LAK on r2SCAN geometries predicts that Y-doped In2O3 (Ia-3, 6.25% of In sites substituted, 1.9×10²¹ cm⁻³) (periodic array of neutral dopants, site beside 6 O, at the undoped r2SCAN lattice, site symmetry 2, no spin-orbit coupling) (remark: not checked against measurements; another form is close in energy, and other methods may prefer it) has a conduction-band velocity normalised to the undoped value, after correction for supercell folding, at the energy to which one electron per dopant would fill the band of 0.99, a conduction-band spectral weight after unfolding, at the energy one electron per impurity atom would reach of 95 %, a proportion of conduction-band wavefunction weight on Y sites at EF assuming one electron per dopant of 1.4 % and a contribution of the replaced host atom to the conduction band before doping, at the Fermi level for one electron per dopant of 3.4 %. r2SCAN predicts that ZnO (hexagonal, P63mc) with 2.78% Sc occupancy on the Zn site (1.2×10²¹ cm⁻³) (periodic array of neutral dopants, at the undoped r2SCAN lattice, no spin-orbit coupling) (remark: not checked against measurements) has a ratio of doped to pristine band group velocity at the Fermi level, with supercell folding corrected for of 0.99, a band-unfolding weight on the Fermi surface of 98 %, a fraction of the band's weight on scandium at the Fermi surface of 1.0 % and a host band weight on the substitution site before doping (at the Fermi surface) of 1.2 %. TASK on r2SCAN geometries predicts that Si3Ge (P-4m2) with a substitutional Bi concentration of 2.5×10²⁰/cm³ (0.694% of Si lattice sites) (ordered alloy, periodic array of neutral dopants, site beside 2 Si and 2 Ge, at the undoped r2SCAN lattice, site symmetry mm2, no spin-orbit coupling) (remark: not checked against measurements; another form is close in energy, and other methods may prefer it) has a ratio of doped to pristine band group velocity at the Fermi level, with supercell folding corrected for of 0.98, a band-unfolding weight on the Fermi surface of 95 %, a fraction of the band's weight on bismuth at the Fermi surface of 1.8 % and a host band weight on the substitution site before doping (at the Fermi surface) of 0.5 %. LAK on r2SCAN geometries predicts that ZnO (hexagonal, P63mc) with 2.78% F occupancy on the O site (1.2×10²¹ cm⁻³) (periodic array of neutral dopants, at the undoped r2SCAN lattice, no spin-orbit coupling) (remark: not checked against measurements) has a ratio of doped to pristine band group velocity at the Fermi level, with supercell folding corrected for of 0.99, a band-unfolding weight on the Fermi surface of 98 %, a fraction of the band's weight on fluorine at the Fermi surface of 0.9 % and a host band weight on the substitution site before doping (at the Fermi surface) of 1.5 %. LAK on r2SCAN geometries predicts that W-doped In2O3 (Ia-3, 6.25% of In sites substituted, 1.9×10²¹ cm⁻³) (periodic array of neutral dopants, site beside 6 O, at the undoped r2SCAN lattice, site symmetry 2, no spin-orbit coupling) (remark: not checked against measurements; another form is close in energy, and other methods may prefer it) has a ratio of doped to pristine band group velocity at the Fermi level, with supercell folding corrected for of 0.93, a band-unfolding weight on the Fermi surface of 87 %, a fraction of the band's weight on tungsten at the Fermi surface of 7.3 % and a host band weight on the substitution site before doping (at the Fermi surface) of 3.4 %. r2SCAN gives InP (F-43m) with Si on 1.56% of the In sites (3.1×10²⁰ cm⁻³) (periodic array of neutral dopants, at the undoped r2SCAN+rVV10 lattice, no spin-orbit coupling) (remark: not checked against measurements) a ratio of doped to pristine band group velocity at the Fermi level, with supercell folding corrected for of 0.99, a band-unfolding weight on the Fermi surface of 93 %, a fraction of the band's weight on silicon at the Fermi surface of 3.5 % and a host band weight on the substitution site before doping (at the Fermi surface) of 0.9 %. TASK on r2SCAN geometries predicts that Ge:B (Fd-3m, 3.12 at.% substitutional, N_B = 1.4×10²¹ cm⁻³) (periodic array of neutral dopants, at the undoped r2SCAN lattice, no spin-orbit coupling, conduction band edge taken at L) (remark: not checked against measurements) has a ratio of doped to pristine band group velocity at the Fermi level, with supercell folding corrected for of 0.98, a band-unfolding weight on the Fermi surface of 98 %, a fraction of the band's weight on boron at the Fermi surface of 2.3 % and a host band weight on the substitution site before doping (at the Fermi surface) of 3.1 %. LAK on r2SCAN geometries gives Ge (Fd-3m) with Si on 3.12% of the Ge sites (1.4×10²¹ cm⁻³) (periodic array of neutral dopants, at the undoped r2SCAN lattice, no spin-orbit coupling, conduction band edge taken at L) (remark: not checked against measurements) a conduction-band velocity normalised to the undoped value, after correction for supercell folding, at the energy to which one electron per dopant would fill the band of 0.99, a conduction-band spectral weight after unfolding, at the energy one electron per impurity atom would reach of 99 %, a proportion of conduction-band wavefunction weight on Si sites at EF assuming one electron per dopant of 2.5 % and a contribution of the replaced host atom to the conduction band before doping, at the Fermi level for one electron per dopant of 3.1 %. LAK on r2SCAN geometries gives the F-43m GaAs host with oxygen incorporated at 1.56% of the arsenic lattice positions (3.4×10²⁰ cm⁻³) (periodic array of neutral dopants, at the undoped r2SCAN lattice, no spin-orbit coupling) (remark: not checked against measurements) a conduction-band velocity normalised to the undoped value, after correction for supercell folding, at the energy to which one electron per dopant would fill the band of 0.77, a conduction-band spectral weight after unfolding, at the energy one electron per impurity atom would reach of 89 %, a proportion of conduction-band wavefunction weight on O sites at EF assuming one electron per dopant of 3.1 % and a contribution of the replaced host atom to the conduction band before doping, at the Fermi level for one electron per dopant of 0.6 %. LAK on r2SCAN geometries gives SiGe (F-43m) with Sb on 6.25% of the Si sites (1.5×10²¹ cm⁻³) (ordered alloy, periodic array of neutral dopants, at the undoped r2SCAN lattice, no spin-orbit coupling) (remark: not checked against measurements) a ratio of doped to pristine band group velocity at the Fermi level, with supercell folding corrected for of 1, a band-unfolding weight on the Fermi surface of 92 %, a fraction of the band's weight on antimony at the Fermi surface of 9.1 % and a host band weight on the substitution site before doping (at the Fermi surface) of 3.0 %. LAK on r2SCAN geometries predicts that the F-43m InP host with selenium incorporated at 3.7% of the phosphorus lattice positions (7.3×10²⁰ cm⁻³) (periodic array of neutral dopants, at the undoped r2SCAN+rVV10 lattice, no spin-orbit coupling) (remark: not checked against measurements) has a ratio of doped to pristine band group velocity at the Fermi level, with supercell folding corrected for of 0.98, a band-unfolding weight on the Fermi surface of 97 %, a fraction of the band's weight on selenium at the Fermi surface of 3.8 % and a host band weight on the substitution site before doping (at the Fermi surface) of 1.4 %. LAK on r2SCAN geometries gives the F-43m InP host with tellurium incorporated at 3.12% of the phosphorus lattice positions (6.1×10²⁰ cm⁻³) (periodic array of neutral dopants, at the undoped r2SCAN+rVV10 lattice, no spin-orbit coupling) (remark: not checked against measurements) a ratio of doped to pristine band group velocity at the Fermi level, with supercell folding corrected for of 1, a band-unfolding weight on the Fermi surface of 99 %, a fraction of the band's weight on tellurium at the Fermi surface of 1.9 % and a host band weight on the substitution site before doping (at the Fermi surface) of 1.3 %. LAK on r2SCAN geometries gives antimony-doped P6₃mc ZnO with 1.39% substitution on the zinc sublattice (5.9×10²⁰ dopant atoms/cm³) (periodic array of neutral dopants, at the undoped r2SCAN lattice, site symmetry 3m, no spin-orbit coupling) (remark: not checked against measurements; another form is close in energy, and other methods may prefer it) a ratio of doped to pristine band group velocity at the Fermi level, with supercell folding corrected for of 0.92, a band-unfolding weight on the Fermi surface of 86 %, a fraction of the band's weight on antimony at the Fermi surface of 3.1 % and a host band weight on the substitution site before doping (at the Fermi surface) of 0.7 %. LAK on r2SCAN geometries predicts that InP:Mg (F-43m, [Mg] = 1.2×10²¹ cm⁻³, 6.25% of the In sublattice) (periodic array of neutral dopants, at the undoped r2SCAN+rVV10 lattice, no spin-orbit coupling) (remark: not checked against measurements) has a ratio of doped to pristine band group velocity at the Fermi level, with supercell folding corrected for of 0.94, a band-unfolding weight on the Fermi surface of 95 %, a fraction of the band's weight on magnesium at the Fermi surface of 0.7 % and a host band weight on the substitution site before doping (at the Fermi surface) of 1.7 %. r2SCAN gives Mo-doped β-Ga2O3 (C2/m, 1.67% of Ga sites substituted, 6.3×10²⁰ cm⁻³) (periodic array of neutral dopants, site beside 6 O, at the undoped r2SCAN lattice, no spin-orbit coupling) (remark: not checked against measurements) a conduction-band velocity normalised to the undoped value, after correction for supercell folding, at the energy to which one electron per dopant would fill the band of 0.99, a conduction-band spectral weight after unfolding, at the energy one electron per impurity atom would reach of 98 %, a proportion of conduction-band wavefunction weight on Mo sites at EF assuming one electron per dopant of 0.4 % and a contribution of the replaced host atom to the conduction band before doping, at the Fermi level for one electron per dopant of 0.9 %. r2SCAN predicts that InGaZnO4 (R3m) with Ge on 25% of the In sites (3.1×10²¹ cm⁻³) (crystal with Ga and Zn in separate layers, periodic array of neutral dopants, at the undoped r2SCAN lattice, no spin-orbit coupling) (remark: not checked against measurements) has a ratio of doped to pristine band group velocity at the Fermi level, with supercell folding corrected for of 0.99, a band-unfolding weight on the Fermi surface of 89 %, a fraction of the band's weight on germanium at the Fermi surface of 7.9 % and a host band weight on the substitution site before doping (at the Fermi surface) of 6.0 %.